Within r2SCAN, zirconium on the scandium site (Zr_Sc) (site 3 of 3) in rhombohedral Y2Sc3In2N7 in R3m, rhombohedral (site fraction 1/9) (remark: doubtful) is found to have a substitution energy of 0.2 eV.
A (001)-oriented film of RhPtPd4 (film thickness ~13 Å, plane indexed on the ordered lattice, Ag replacing the outermost Pd atoms) was studied in vdW-DF-C09, where its magnetization M equals 0.2 μB/atom.
orthorhombic InAl4P2As3(100) surface in Imm2, orthorhombic (film 8.0 angstroms in thickness) was studied in PBEsol, where its surface energy σ equals 0.8 J/m^2.
monoclinic SnGe3Si12 in Cm, monoclinic was studied in r2SCAN, where its a-axis length equals 6.797 Å, its cell length b equals 3.924 Å and its unit cell dimension c equals 25.78 Å.